Computed values

Sn2NiAu (P-6m2, hexagonal), (0001) plane strained biaxially by -2.4% by AM05 → theoretical band gap 0.0 eV